Computed values

We ran r2SCAN meta-GGA on a neutral Hf-on-Rh antisite in HfRh3 (space group Pm-3m) (32-atom cell) and found that its electronic density of states near the Fermi level (within about 0.4 eV) is 0.769 states/eV per atom.